First-principles data

| Formula | Case | Functional | Remark | Isotropic ¹⁷O hyperfine coupling [MHz] | Principal ¹⁷O hyperfine value (smallest in size) [MHz] | Principal ¹⁷O hyperfine value (middle in size) [MHz] | Principal ¹⁷O hyperfine value (largest in size) [MHz] |
|---|---|---|---|---|---|---|---|
| low-density a-InGaZnO4 (ρ = 4.75 g/cm³) | O atom (neighbours In at 2.14 Å (which has 5 O), Zn at 2.16 Å (4 O), In at 2.23 Å (5 O), In at 2.28 Å (5 O); 2.33 Å from the defect) at interstitial H (charge 0; as H on metal; nearest metals Zn at 1.7 Å, In at 2.6 Å, In at 2.8 Å, In at 3.0 Å and Ga at 3.2 Å) | LAK on r²SCAN geometries | a learned potential made the glass; the structure isn't a minimum in HSE06; this form is never the stable one in HSE06 | -33.1 | -18.6 | -18.9 | -61.9 |
| am-Ga2O3 | O atom (neighbours Ga at 1.86 Å (which has 5 O), Ga at 1.86 Å (5 O), Ga at 1.90 Å (5 O); H at 2.23 Å; 2.23 Å from the defect) at interstitial H (charge 0; as unbonded H; nearest metals Ga at 2.4 Å, Ga at 2.7 Å, Ga at 2.8 Å, Ga at 2.9 Å and Ga at 3.0 Å) | r²SCAN | a learned potential made the glass; this form is never the stable one in HSE06 | -47.2 | -35.8 | -35.9 | -69.8 |